Formula  Symmetry  System  Method  Remark  Result
BHf₂Te MAX phase  -  -  r2SCAN, with independent particles  -  film extinction coefficient at 365 nm 1.56; n (film, λ = 365 nm) 3.28
MgSi2B2  P-3m1  -  r2SCAN+rVV10  -  shear modulus μ 103 GPa; Young's modulus of elasticity 244 GPa
CdInSbTe₂Zn  Pmn2₁  -  r2SCAN+rVV10  -  enthalpy of formation -0.40 eV/atom
Ba₅O₁₅Pt₂W₂  P321  ISPIN = 1  r2SCAN  -  cell volume per atom 13.8 Å³ per atom
L10 NiPd  -  -  phonons alone in PBEsol, with the spins held in order, at 300 K  -  electron-phonon resistivity ρ_e-ph at T = 300 K 2.86 μΩ·cm; mean free path of conduction electrons at 300 K limited by lattice vibrations alone 49.9 nm
Ag₂BeO₄Si  Pc  -  r2SCAN  -  shear modulus μ 43 GPa; Young's modulus of elasticity 117 GPa
Cu₁₂S₈Si₃  Fm3̄m  element: Si  an NMR calculation (GIPAW in PBEsol, calibrated on measured shifts)  -  average isotropic NMR chemical shift of silicon-29 -196 ppm
CuO₄Pt₃  Cmmm  -  r2SCAN+rVV10  the magnetic order is undecided  net magnetization 0.07 μB per atom
La₃Nb₃O₁₄Sr₂  C2  -  Meep, on r2SCAN with the gap of HSE06  -  extinction ratio of the wire-grid polariser at a wavelength of 193 nm 44.8 dB
B₄Mn₃W  Cmc2₁  -  phonons alone in PBEsol, with the spins held in order, at 300 K  -  electron-phonon resistivity ρ_e-ph at T = 300 K 51.34 μΩ·cm; mean free path of conduction electrons at 300 K limited by lattice vibrations alone 3.2 nm
Bi₃Ca₂Na  P6̄2m  -  rev-vdW-DF2  -  net magnetization 0.00 μB per atom
AsBaCs₄O₁₂Sb₃Sr₃  P3  -  G0W0 with spin-orbit coupling  -  calculated bandgap energy 4.94 eV